Simulation summary

Co6BGe2 [P-62m, hexagonal], neutral B-on-Ge antisite defect, supercell of 27 atoms; DFT (r2SCAN); electronic density of states near the Fermi level (within about 0.4 eV): 0.740 states/eV per atom; spin polarization near EF: -66.93 %; net spin magnetisation per cell: 22.71 μ_B; highest spin magnetic moment among all atomic sites: 1.494 μ_B
1T-PtSe2, Sb replacing Pt, 1 of 9 replaced; rev-vdW-DF2; electronic density of states near the Fermi level (within about 0.4 eV): 0.312 states/eV per atom
Ba2Zn3GaSn4 [P-4m2, tetragonal]; DFT (r2SCAN); electronic density of states near the Fermi level (within about 0.4 eV): 0.273 states/eV per atom
Ta2W2SSe7 [P3m1, trigonal], Bi replacing Se (site 3 of 7), 1 of 21 replaced; HSE06+D3(BJ); electronic density of states near the Fermi level (within about 0.4 eV): 0.420 states/eV per atom
Au7Al5 [C2/m, monoclinic], Hg replacing Al (12-fold site), 1 of 15 replaced; hybrid DFT (HSE06); electronic density of states near the Fermi level (within about 0.4 eV): 0.223 states/eV per atom
Hf2Ge [I4/mcm, tetragonal], Re replacing Hf, 1 of 16 replaced; r²SCAN+SOC; electronic density of states near the Fermi level (within about 0.4 eV): 0.412 states/eV per atom
MoRh2Cu [I4/mmm, tetragonal]; DFT (PBEsol); electronic density of states near the Fermi level (within about 0.4 eV): 0.645 states/eV per atom
Nb2GaC MAX phase, Mn replacing Nb, 1 of 16 replaced; DFT (PBEsol); electronic density of states near the Fermi level (within about 0.4 eV): 0.434 states/eV per atom; spin polarization near EF: 2.20 %; net spin magnetisation per cell: 1.829 μ_B; highest spin magnetic moment among all atomic sites: 1.758 μ_B
Fe5Al3B2 [P4/mbm, tetragonal]; DFT (PBEsol); electronic density of states near the Fermi level (within about 0.4 eV): 0.920 states/eV per atom; spin polarization near EF: -55.25 %; highest spin magnetic moment among all atomic sites: 0.792 μ_B
Ba2LiAg3InGe3 [P-4m2, tetragonal]; DFT (r2SCAN); electronic density of states near the Fermi level (within about 0.4 eV): 0.504 states/eV per atom; energy of mixing ΔE_mix (reference states: Ba2LiAg3In4 and Ba2LiAg3Ge4, both in space group P-4m2): -19.45 meV atom⁻¹
Cu3Zn [P63/mmc, hexagonal], Au replacing Zn, 1 of 6 replaced; DFT (r2SCAN); electronic density of states near the Fermi level (within about 0.4 eV): 0.254 states/eV per atom
Zr3VS8 [R-3m, rhombohedral]; rVV10; electronic density of states near the Fermi level (within about 0.4 eV): 0.344 states/eV per atom; spin polarization near EF: 79.98 %; VRH shear modulus G: 16.52 GPa; Hill Young's modulus EH: 43.32 GPa; second-order elastic constant C11: 124.4 GPa; second-order elastic constant C12: 26.32 GPa
TaMnGe [P-62m, hexagonal]; DFT (PBEsol); electronic density of states near the Fermi level (within about 0.4 eV): 0.716 states/eV per atom; spin polarization near EF: 10.25 %; highest spin magnetic moment among all atomic sites: 0.751 μ_B
K2NaCdF6 [I4/m, tetragonal], neutral H at an interstitial site, supercell of 30 atoms; r²SCAN+SOC (remark: doubtful: the average over energy may be far from the value at the Fermi level itself, and can even change the other way); electronic density of states near the Fermi level (within about 0.4 eV): 0.423 states/eV per atom
Mo2Co2IrSi4 [Cm, monoclinic]; DFT (LDA); electronic density of states near the Fermi level (within about 0.4 eV): 0.600 states/eV per atom
Ni2As [Fm-3m, cubic]; DFT (r2SCAN); electronic density of states near the Fermi level (within about 0.4 eV): 0.793 states/eV per atom